formula & space group & system & functional & nearest O–Si separation [angstrom] & nearest O–Ni separation [angstrom] & off-centre distance of oxygen from the closest ideal nickel site (vacated) [angstrom] \\
\hline
Ni2Si & Pnma & O trapped at a vacancy of Ni, the lowest of the inequivalent Ni sites, O next to 2 Si and 2 Ni & DFT-r2SCAN & 1.71 & 2.06 & 1.56 \\